When Rb2AgCrCl6 (space group Fm-3m) is calculated with r2SCAN+U+rVV10, the formation energy is -1.65 eV/atom.
We ran r2SCAN+rVV10 on C16H26Co2O4P2 (space group No. 2) and found that its formation energy is -0.24 eV/atom.
We ran r2SCAN meta-GGA on NbNiAl2 (space group P4/mmm) and found that its formation energy is -0.54 eV/atom.
When Sc8Sb (space group No. 139) is calculated with r2SCAN meta-GGA, the formation energy is -0.20 eV/atom.
When Sr2In3PaSe6 (space group No. 12) is calculated with r2SCAN+rVV10, the formation energy is -1.36 eV/atom.
We ran r2SCAN meta-GGA on Y10In3Bi3 (space group P-62m) and found that its formation energy is -0.74 eV/atom.
When Zr5AgGe3 (space group No. 193) is calculated with r2SCAN meta-GGA, the formation energy is -0.68 eV/atom.
We ran r2SCAN meta-GGA on VCuZn2 (space group No. 123) and found that its formation energy is -0.12 eV/atom.
We ran r2SCAN+rVV10 on Tl2SrPuCl8 (space group No. 10) and found that its formation energy is -2.00 eV/atom.
We ran r2SCAN+rVV10 on La4Sb2AsS (space group No. 10) and found that its formation energy is -1.82 eV/atom.
As measured, Ta5Si3 (I4/mcm) has a formation enthalpy of -335 kJ/mol, or -0.434 eV/atom (298 K). We ran r2SCAN meta-GGA on alpha-Ta5Si3 and found that its formation energy is -0.62 eV/atom.
We ran r2SCAN meta-GGA on BaPdPu2S4 (space group No. 63) and found that its formation energy is -1.98 eV/atom.
We ran r2SCAN+rVV10 on CeEuTe6 (space group Amm2) and found that its formation energy is -1.08 eV/atom.
When RbCoNpN3 (space group No. 2) is calculated with r2SCAN meta-GGA, the formation energy is -0.68 eV/atom.
We ran r2SCAN meta-GGA on Hf2TiN2 (space group No. 62) and found that its formation energy is -1.61 eV/atom.
We ran r2SCAN+U on Sr2U2O7 (space group No. 74) and found that its formation energy is -3.53 eV/atom.
When Tl2YInCl6 (space group No. 146) is calculated with r2SCAN+rVV10, the formation energy is -1.75 eV/atom.
We ran r2SCAN meta-GGA on RbTl2SbO4 (space group No. 8) and found that its formation energy is -1.27 eV/atom.
When NdRu4Sb12 (space group No. 204) is calculated with r2SCAN meta-GGA, the formation energy is -0.37 eV/atom.
We ran r2SCAN meta-GGA on TaRuGa (space group No. 189) and found that its formation energy is -0.43 eV/atom.
When YNi4ZnGa2 (space group No. 166) is calculated with r2SCAN meta-GGA, the formation energy is -0.40 eV/atom.
We ran r2SCAN meta-GGA on MoFeNi6 (space group No. 123) and found that its formation energy is -0.02 eV/atom.
When Mg3Au4In4 (space group Immm) is calculated with r2SCAN meta-GGA, the formation energy is -0.36 eV/atom.
We ran r2SCAN+U on Mn15SnO24 (space group R-3) and found that its formation energy is -2.01 eV/atom.